DFT results

At the MACE-MPA-0+D3(BJ) (machine-learned potential) level, a two-dimensional (2D) nanosheet of BiSb3SeSTe4 shows a mixing enthalpy ΔH_mix with respect to BiSb3Se2Te4 and BiSb3S2Te4 in the same 2D structure of 0.697 meV/atom.